Computed values

chalcopyrite copper gallium ditelluride
functional: derived from a search for surface states (r2SCAN)
share of the crystal's semilocal gap that the face keeps: 100 %